First-principles data

crystal  symmetry  system  method  remark  result  measured
Ta2WSi2  P4/mbm  -  r2SCAN+SOC  -  D(E) averaged from about 0.2 eV below to about 0.2 eV above E_F 0.481 states/eV per atom  -
Ni6In2C  Fm-3m  -  DFT (PBEsol)  without LO-TO splitting  highest optical phonon frequency at Γ 633 cm-1  -
Au2CaSiS4  Pmn2_1  -  DFT (PBEsol)  -  cell volume per atom 22 Å3/atom  -
AlGa3SiO8  Cm  -  MACE-MPA-0 (machine-learned potential)  -  G_H 88.08 GPa; E_Hill 224.7 GPa; largest normal-mode wavenumber at the simulation cell's Brillouin-zone center 821.8 cm-1; excess enthalpy over a mechanical mixture of C2/m Al4SiO8 and C2/m Ga4SiO8 -1.290 meV/atom; ν (Hill average) 0.275; longitudinal wave velocity of the polycrystalline aggregate 7.724 km/s  -
LaCuO2  P6_3/mmc  (0001) biaxial strain, ε = -0.5%  r2SCAN meta-GGA  -  E(ε) − E(0) 0.569 meV/atom; average in-plane stress (tensile positive) -0.873 GPa  -
CsLuInF7  Amm2  -  DFT-LDA  doubtful: it includes the strain energy of another functional's geometry  E_form -3.4 eV/atom  -
fluorite-type NiSi2  -  (001) biaxial strain, ε = -1%  DFT (PBEsol)  -  lowest Γ-point phonon frequency excluding acoustic modes (imaginary reported as negative) 312.9 cm-1; ρ_ab (phonon-limited, 300 K) 11.12 uOhm cm; c-axis resistivity due to electron-phonon scattering at room temperature 10.39 uOhm cm; EPC constant λ 0.266; mean free path l_e of conduction electrons at room temperature 13.67 nm  unstrained NiSi2 (Fm-3m): resistivity 50 μΩ cm, resistivity 50 μΩ cm (approximate value, silicide formed at 750 C)
Li3VO4  I-42m  -  r2SCAN meta-GGA  -  lowest Γ-point phonon frequency excluding acoustic modes (imaginary reported as negative) 246.5 cm-1; relative permittivity ε_r (electronic contribution, averaged over directions) 3.080; orientationally averaged refractive index in the long-wavelength limit 1.755; Δn (n_e − n_o) -0.002  -
SnSi2  I4_1/amd  (001) biaxial strain, ε = -1.5%  GFN1-xTB (tight binding)  -  E(ε) − E(0) 3.518 meV/atom; average in-plane stress (tensile positive) -1.504 GPa  -
Cu2CdI4  P-42m  -  TASK  -  computed bandgap energy 2.1 eV  -
Ta2Nb3HfC6  P3m1  lattice parameters set to Ta2Nb3VC6 values  SCAN  -  D(E) averaged from about 0.4 eV below to about 0.4 eV above E_F 0.296 states/eV per atom  -
CsBiIn2Br6  R3  -  PET-OMat-S (machine-learned potential)  without LO-TO splitting  highest optical phonon frequency at Γ 141 cm-1  -
RbScC2O6  R-3  -  HSE06 hybrid DFT  -  E_form -2.2 eV/atom  -
Mg3Te2S  Cm  -  HSE06+D3(BJ)  -  E_form -1.1 eV/atom  -
Li3HfZr2Se6  P-31m  -  DFT (PBEsol)  -  cell volume per atom 19 Å3/atom  -
ScNi2Zn  Immm  -  r2SCAN meta-GGA  -  cell volume per atom 13 Å3/atom  -